With transition-state theory on ωB97M-V//r2SCAN+rVV10 (no better than guessing on published processes), we obtain for the initial uptake of HfCl4 with no inhibitor on amorphous WO3 with 4.1 OH per nm² (a model of tungsten's native oxide) versus amorphous SiO2 with 4.1 OH per nm² (precursor at 10 Pa) (remark: r2SCAN+rVV10 missed its lab check on sticking probabilities; first steps on ideal surfaces, not a film's selectivity; one patch of a glass that a learned potential made; the slab has a lower form; this approach missed its lab check on selectivity) a log₁₀ of the uptake selectivity ratio, oxidized W over SiO₂, at 150 °C of 0.0, a log₁₀ of the uptake selectivity ratio, oxidized W over SiO₂, at 250 °C of 0.0 and a log₁₀ of the uptake selectivity ratio, oxidized W over SiO₂, at 350 °C of 0.0.